Cd3HgTe4 (space group Amm2, orthorhombic) by MS-PBEl → computed E_gap 0.47 eV [experiment: Cd0.75Hg0.25Te (alloy, F-43m): optical gap = 1.15 eV (film, electrodeposited as x = 0.72, annealed at 300 C with Hg loss, optical absorption)]